| formula | symmetry | system | functional | result | experiment |
|---|---|---|---|---|---|
| OsBe4Si | F-43m | - | the RPA on formation and cohesion (on PBEsol's orbitals) | atomisation energy per atom within the random phase approximation (RPA) 4.52 eV/atom; RPA formation energy -0.32 eV/atom | - |
| ScCoGeH2 | P-6m2 | - | r2SCAN+rVV10 | E$_f$ -0.43 eV/atom | - |
| Sc$_4$Fe$_2$AlSi$_3$ | P$\bar{1}$ | - | r2SCAN | mass density 3.93 g/cc; energy relative to competing phases 50 meV atom⁻¹; E$_{coh}$ 4.91 eV/atom; DOS at E$_F$ 0.57 per eV per atom | - |
| CaRh$_6$ZnAs$_3$ | P$\bar{6}$m2 | - | a learned potential, which relaxed it where DFT didn't | volume V from ML-potential-only geometry optimization 15.24 Å^3/atom; E$_{form}$ (relaxed and evaluated with an ML potential) -0.603 eV/atom; energy above hull after MLIP-only relaxation 80 meV atom⁻¹ | - |
| BiSbBr$_2$ | C2/m | - | HSEsol | E$_f$ -0.49 eV/atom | - |
| Au$_2$SeO$_4$ | I4$_1$/a | without spin polarization | PBE | volume 53.3 Å^3/atom | - |
| CeSnI$_6$ | P$\bar{3}$1c | - | r2SCAN+rVV10 | volume 42.1 Å^3/atom | - |
| HfCo$_2$Ni$_3$ | R3m | - | r2SCAN | mass density 10.63 g/cc; E$_{coh}$ 5.17 eV/atom | - |
| KPtPb$_2$ | R$\bar{3}$m | - | r2SCAN+rVV10 | volume 30.1 Å^3/atom | - |
| CaRu$_3$B$_2$ | P6/mmm | - | PBEsol | lowest optical phonon frequency ω$_{opt}$(Γ) -108 cm⁻¹; maximum zone-center phonon frequency without the nonanalytic correction 621 cm⁻¹ | - |
| CaNiAl$_2$ | Cmcm | - | PBE | mass density 3.37 g/cc; energy relative to competing phases -27 meV atom⁻¹; E$_{coh}$ 3.87 eV/atom; DOS at E$_F$ 0.48 per eV per atom | - |
| CuTaMoO$_6$ | R3 | - | r2SCAN | total magnetic moment per atom 0.00 μB per atom | - |
| Zr$_2$CuAl$_3$ | P6$_3$/mmc | - | r2SCAN | largest atomic magnetic moment 0.44 μB; spontaneous magnetization 0.16 T; magnitude of the spin polarization at the Fermi level 16 %; ferromagnetic stabilization energy relative to the lowest competing magnetic order 11 meV per magnetic atom | - |
| ordered Hg$_{0.5}$Cd$_{0.5}$S | I$\bar{4}$2d | - | HSE06 | computed minimum direct energy gap 1.25 eV | - |
| CrV4O6 | P1 | - | HSE06 | volume 10.0 Å^3/atom | - |
| LiCuMnS$_2$ | Fdd2 | - | r2SCAN | mass density 3.56 g/cc; energy relative to competing phases 27 meV atom⁻¹; E$_{coh}$ 3.86 eV/atom | - |
| K$_3$Au$_3$Sb$_2$ | R$\bar{3}$m | - | r2SCAN+rVV10 | mass density 6.71 g/cc; energy relative to competing phases -31 meV atom⁻¹; E$_{coh}$ 2.98 eV/atom | - |
| UHfN$_2$ | P4$_2$/mmc | - | r2SCAN | E$_f$ -1.69 eV/atom | - |
| RbTl$_4$Br$_5$ | R$\bar{3}$m | - | r2SCAN+rVV10 | volume 31.3 Å^3/atom | - |
| PbMnTeO$_6$ | P312 | - | r2SCAN+U | mass density 6.57 g/cc; energy relative to competing phases -54 meV atom⁻¹ | PbMnTeO6 (kuranakhite, orthorhombic): density = 6.72 g/cm³ |
| YMnGa | P$\bar{6}$2m | - | PBE | total magnetic moment per atom 0.00 μB per atom | - |
| KMoF$_4$ | P2$_1$/c | - | a test of r2SCAN+U's magnetic order (no splitting calculated) | HSE06 mean altermagnetic band splitting 0.000 eV | - |
| NaLiThTeO6 | P21 | - | r2SCAN | volume 12.3 Å^3/atom | - |
| lanthanum(III) selenide | Pnma | - | HSE06 | E$_f$ -2.29 eV/atom | La2Se3 (I-43d): formation enthalpy = -223 kcal/mol (298 K) |
| Li$_4$In | R$\bar{3}$m | - | r2SCAN | volume 18.5 Å^3/atom | - |
| RbNaCO$_3$ | P6$_3$/mmc | - | r2SCAN | total magnetic moment per atom 0.00 μB per atom | - |
| Cs2LuCrS4 | R-3m | - | r2SCAN+rVV10 | volume 25.0 Å^3/atom | - |
| Al$_2$NbO$_5$F | C2/m | - | r2SCAN+D4 | E$_f$ -3.22 eV/atom | - |
| FeCoRhGa | F$\bar{4}$3m | - | r2SCAN | largest atomic magnetic moment 3.20 μB; spontaneous magnetization 1.16 T; magnitude of the spin polarization at the Fermi level 93 %; ferromagnetic stabilization energy relative to the lowest competing magnetic order 205 meV per magnetic atom | - |
| CdSc2HfO6 | R3 | - | r2SCAN | computed band gap 4.22 eV | - |
| CsZn4As3 | P4/mmm | - | HSE06 | E$_f$ -0.40 eV/atom | - |
| CaBeSiO$_4$ | I$\bar{4}$ | - | HSE06 | computed band gap 7.30 eV | - |